GGA-PBEsol gives rhombohedral Pb3Ge2O7 in R-3c (remark: without LO-TO splitting) a highest Γ-point phonon frequency of 777 cm^-1.